| Formula | Symmetry | Functional | Bulk modulus −V(∂P/∂V) [GPa] | observed |
|---|---|---|---|---|
| RhPt₂ZnO₆ | Cmmm | r2SCAN meta-GGA | 218 | - |
| InN | - | r2SCAN meta-GGA | 140 | bulk modulus 140 GPa (wurtzite, 300 K, adiabatic, derived from measured elastic constants) |